Calculated properties

Sr3NiPt5 (space group P-3m1), compare: mixture; LDA; V0 (LDA) 18.34 Å^3/atom; formation energy in the local density approximation -0.783 eV/atom